First-principles data

## titanium at the Σ5 (210)[001] symmetric tilt grain boundary in fcc aluminum, substituting for Al 2.0 Å from the boundary plane, one solute atom per 0.89 nm²
r²SCAN results
remark: this method missed its lab check; may depend on the cell's size
E_seg relative to a substitutional site in bulk Al (negative if bound): 0.40 eV